With r2SCAN, we obtain for Zn-doped Σ7 (21-30)[0001] symmetric tilt grain boundary of hcp Ru (substituting for Ru 1.1 Å from the boundary plane, one solute atom per 0.61 nm²) (remark: this method missed its lab check) an E_seg vs. substitutional solute in bulk Ru (E_seg < 0: segregation favored) of -0.40 eV.

Calculations on Ti-segregated Ru(0001)/TiN(001) coincidence interface (one solute atom per 1.01 nm², matched at 16:11 surface cells, rotated by 4.3°, TiN strained by 3.1% and -0.2%) with PBEsol (remark: not checked against measurements; an idealized interface, with no sites tried inside the TiN) yield a ΔE_seg for the most stable segregation site, bulk Ru substitutional reference (negative = attractive) of -0.80 eV.

Calculations on Zr at the coincidence-site-lattice interface Ru(0001)/β-Si3N4(0001) (substituting on the most open Ru site, one solute atom per 1.58 nm², matched at 25:3 surface cells, rotated by 30°, Si3N4 strained by 2.6% and 2.6%) with r2SCAN (remark: not checked against measurements; an idealized interface, with no sites tried inside the Si3N4) yield an E_seg vs. substitutional solute in bulk Ru (E_seg < 0: segregation favored) of -2.14 eV.